Computed values

Within r2SCAN, Sc4CTe2S in P2/m is found to have a shear modulus of elasticity of 62.7 GPa, a Young's modulus E of 153 GPa, a Poisson's ratio of 0.22, a volumetric mass density of 4.99 g/cm^3, a bulk modulus (K) of 90.9 GPa and a universal anisotropy index A^U of 0.11.
Within r2SCAN, AlIrRhSc in F-43m, #216 is found to have a shear modulus of elasticity of 106 GPa, a Young's modulus E of 269 GPa, a Poisson's ratio of 0.27, a volumetric mass density of 10.3 g/cm^3, a bulk modulus (K) of 196 GPa and a universal anisotropy index A^U of 0.00.
Measurements on CuGeO3 (Pmma) find a density of 5.11 g/cm³ and a bulk modulus of 40 GPa. orthorhombic CuGeO3 in Pmma was studied in r2SCAN+rVV10, where its shear modulus of elasticity equals 33.5 GPa, its Young's modulus E equals 85.5 GPa, its Poisson's ratio equals 0.28, its volumetric mass density equals 5.23 g/cm^3, its bulk modulus (K) equals 48.4 GPa and its universal anisotropy index A^U equals 5.0.
Within r2SCAN, MnV<sub>2</sub>Ti<sub>2</sub> in I4/mmm, #139 is found to have a shear modulus of elasticity of 48.6 GPa, a Young's modulus E of 127 GPa, a Poisson's ratio of 0.30, a volumetric mass density of 5.70 g/cm^3, a bulk modulus (K) of 107 GPa and a universal anisotropy index A^U of 0.10.
Within r2SCAN, Ca3Au4Al7 in C2/m is found to have a shear modulus of elasticity of 42.5 GPa, a Young's modulus E of 109 GPa, a Poisson's ratio of 0.29, a volumetric mass density of 6.69 g/cm^3, a bulk modulus (K) of 85.0 GPa and a universal anisotropy index A^U of 0.44.
Pt<sub>4</sub>Ti<sub>3</sub>As<sub>4</sub> in I-42m, #121 was studied in r2SCAN, where its shear modulus of elasticity equals 44.1 GPa, its Young's modulus E equals 120 GPa, its Poisson's ratio equals 0.36, its volumetric mass density equals 9.77 g/cm^3, its bulk modulus (K) equals 141 GPa and its universal anisotropy index A^U equals 0.82.
Ga<sub>3</sub>Pd<sub>4</sub>La<sub>2</sub>Si in P-4m2, #115 was studied in r2SCAN, where its shear modulus of elasticity equals 23.6 GPa, its Young's modulus E equals 66.1 GPa, its Poisson's ratio equals 0.40, its volumetric mass density equals 8.08 g/cm^3, its bulk modulus (K) equals 111 GPa and its universal anisotropy index A^U equals 3.0.
Within r2SCAN, SrNiPdIn5 in Imm2 is found to have a shear modulus of elasticity of 32.2 GPa, a Young's modulus E of 83.1 GPa, a Poisson's ratio of 0.29, a volumetric mass density of 7.50 g/cm^3, a bulk modulus (K) of 64.4 GPa and a universal anisotropy index A^U of 0.20.
PtNbSi in Pnma, #62 was studied in r2SCAN, where its shear modulus of elasticity equals 90.4 GPa, its Young's modulus E equals 240 GPa, its Poisson's ratio equals 0.33, its volumetric mass density equals 11.5 g/cm^3, its bulk modulus (K) equals 230 GPa and its universal anisotropy index A^U equals 0.16.
Within r2SCAN+rVV10, Au<sub>2</sub>BaGeS<sub>4</sub> in I222, #23 is found to have a shear modulus of elasticity of 11.9 GPa, a Young's modulus E of 32.4 GPa, a Poisson's ratio of 0.36, a volumetric mass density of 6.17 g/cm^3, a bulk modulus (K) of 35.8 GPa and a universal anisotropy index A^U of 1.9.
Within r2SCAN, GaPd<sub>3</sub>Sr<sub>2</sub>Si<sub>4</sub> in P-4m2, #115 is found to have a shear modulus of elasticity of 42.7 GPa, a Young's modulus E of 112 GPa, a Poisson's ratio of 0.31, a volumetric mass density of 6.03 g/cm^3, a bulk modulus (K) of 97.8 GPa and a universal anisotropy index A^U of 0.32.
When HgAg2I4 (I-4) is measured, the density is 6.02 g/cm³. Within r2SCAN+rVV10, HgAg<sub>2</sub>I<sub>4</sub> in P-42m, #111 is found to have a shear modulus of elasticity of 5.0 GPa, a Young's modulus E of 13.8 GPa, a Poisson's ratio of 0.38, a volumetric mass density of 5.98 g/cm^3, a bulk modulus (K) of 19.4 GPa and a universal anisotropy index A^U of 1.6.